## Sc2InGaN4 (Pmmm), neutral Sc vacancy, 32-atom cell, from the pure elements
r2SCAN+D3(BJ) results
formation energy: 10.1 eV